r2SCAN+rVV10 gives a Si dangling bond (backed by three Si, a centre of the Pb family) near the interface of Si(110) surface covered with SiO2 (0.9 Å into the Si from interface 1, total charge 0, reaction: Si• + NH3 → Si-NH2 + H) (remark: one path at one site in one model; the bonds that change differ from those named; the released atom ends up bonded, not free; not checked against measurements) a transition-state energy, E_TS, with the bare neutral dangling bond and NH3 in the gas phase as the energy zero of 0.41 eV.